Ca2CuZn4Ge3 [P-4m2], neutral Cu interstitial, 30-atom cell; r2SCAN meta-GGA; density of states within about 0.4 eV of the Fermi energy 0.228 states/eV per atom
DyAl, (110) film, about 10 Å thick; DFT (PBEsol); net magnetic moment μ 2.4 μB/atom
monoclinic InCu3Ag2(010) surface [Cm, no. 8], 7.6 Å film; HSE06 hybrid DFT (remark: doubtful: it includes the strain energy of another functional's geometry); specific surface energy 1.0 J m⁻²
zircon-type ScVO4 [I41/amd], Y substituting for V, 1 in 6; PET-OMAD-S (machine-learned potential); substitution energy 2.9 eV
tetragonal AlWGe [I4mm, no. 107]; DFT-LDA (remark: doubtful: it includes the strain energy of another functional's geometry); mixing enthalpy with respect to I4/mmm WGe2 and I4/mmm WAl2 -94.29 meV per atom
orthorhombic Co4AuNa3O8 [Imm2, no. 44]; HSE06 hybrid DFT; crystallographic density Dx 6.481 g/cm^3; average nearest-neighbor distance ⟨dNN⟩ 1.977 angstrom; lattice parameter a 2.875 angstrom; lattice parameter b 22.54 angstrom; c-axis length 4.978 angstrom; average bond length from Au to its 2 closest atoms 2.032 angstrom
tetragonal Ga3InPd18Ta2 [I4/mmm, no. 139]; MACE-MPA-0 (machine-learned potential); ΔEf -0.5 eV atom⁻¹
monoclinic MnTe2S6 [C2/m, no. 12]; r2SCAN+rVV10; net magnetic moment μ 0.3 μB/atom
monoclinic Ti3Cu2O8 [C2/m, no. 12], Zr_Ti (site 1 of 2), 1 in 6; r2SCAN meta-GGA (remark: not the ground state); lattice parameter a 9.928 angstrom; lattice parameter b 5.801 angstrom; c-axis length 5.255 angstrom; average distance from the impurity site to the 6 nearest atoms 2.095 angstrom; relative change in mean atomic volume 4.814 %
Hf4CuZn [P4/mcc], (101) surface, 5.9 Å film; DFT (PBEsol); calculated VBM–CBM gap 0.0 eV
ZnAl2O4 spinel [Fd-3m], Ru substituting for Zn, 1 in 4; r2SCAN meta-GGA; calculated E_LUMO − E_HOMO 0.612 eV
orthorhombic CoLaSr(100) surface [Cmcm, no. 63], 5.9 Å film; PET-OMat-S (machine-learned potential) (remark: doubtful: a label or description may not fit the structure that was computed); specific surface energy 0.3 J m⁻²
RbNiBr3 [P63/mmc], (10-10) surface, 12.5 Å film; r2SCAN+rVV10 (remark: not the ground state); ionization energy 5.4 eV
SnBiSe [P3m1], sheet, 2 layers; HISS+SOC (remark: doubtful); WF 3.6 eV
ScTe3, neutral V_Te (6-fold site) in a sheet, 32-atom cell; DFT-LDA (remark: doubtful); WF 4.9 eV
La2Rh2Au [Cmmm], (110) surface, 11.4 Å film; r2SCAN meta-GGA; average nearest-neighbor distance ⟨dNN⟩ 2.749 angstrom; film thickness measured between the outermost atomic centers 10.09 angstrom; shortest interatomic contact 2.670 angstrom
tetragonal Al5Pd2Zr(100) surface [I4/mmm, no. 139], 10.2 Å film; r2SCAN+D3(BJ)-ATM; density of states within about 0.2 eV of the Fermi energy 0.342 states/eV per atom
Nb5Pd2 [I4/mmm]; PBEsol+DMFT; max. long-lived d moment (PM state) 0.135 μB; maximum equal-time d-shell moment 1.761 μB; ratio of the quasiparticle effective mass to the band mass 1.116
monoclinic InScS3 [P21/m, no. 11], nanosheet, 2 layers; HSEsol; ionization energy 7.1 eV
tetragonal Pd8Pt4TiZr3 [I4/mmm, no. 139]; PET-OMAD-S (machine-learned potential); incompressibility 193 GPa
MgPtCuIn [F-43m], (110) surface, 9.0 Å film; HSE06 hybrid DFT; calculated VBM–CBM gap 0.0 eV
hexagonal CdO [P63mc, no. 186], neutral V_O (site 2 of 2), 32-atom cell, O-rich; MACE-MPA-0 (machine-learned potential); formation energy E_f 2.8 eV
tetragonal IrFe2Zr3(110) surface [P4/mmm, no. 123], 6.8 Å film; DFT-LDA; density of states within about 0.2 eV of the Fermi energy 1.331 states/eV per atom; spin polarization near EF -45.02 %; largest local spin magnetic moment μ_spin 1.550 μB
rhombohedral Al3In3PAs5 [R3, no. 146], neutral V_In, 24-atom cell; r2SCAN+D3(BJ) (remark: doubtful); cell spin magnetic moment 1 μB
monoclinic Tl2Co3O8 [C2/m, no. 12]; r2SCAN meta-GGA; net magnetic moment μ 0.1 μB/atom
monoclinic MoTiZr2Se8 [C2/m, no. 12]; r2SCAN meta-GGA (remark: doubtful: it includes the strain energy of another functional's geometry); ΔEf -1.2 eV atom⁻¹
Sc2O2ClBr, sheet; r2SCAN+D3(BJ) (remark: doubtful); CBM depth below vacuum 4.0 eV
orthorhombic MoV11 [Immm, no. 71]; vdW-DF3-opt2; calculated VBM–CBM gap 0.0 eV
hexagonal InNi2Co2Sb [P-6m2, no. 187]; HSE06 hybrid DFT (remark: not the ground state; doubtful: it includes the strain energy of another functional's geometry); ΔEf -0.1 eV atom⁻¹
orthorhombic Cd2SSe(001) surface [Pmmn, no. 59], 7.8 Å film; MS-PBEl; CBM depth below vacuum 4.7 eV
hexagonal AlIrLu [P-62m, no. 189], Sn_Al, 16.7% Sn; r2SCAN+SOC; density of states within about 0.4 eV of the Fermi energy 0.569 states/eV per atom
rhombohedral Al7Nb5Ta [R3m, no. 160]; DFT (PBEsol); density of states within about 0.4 eV of the Fermi energy 0.595 states/eV per atom; mixing enthalpy with respect to R-3m Ta6Al7 and R-3m Nb6Al7 2.250 meV per atom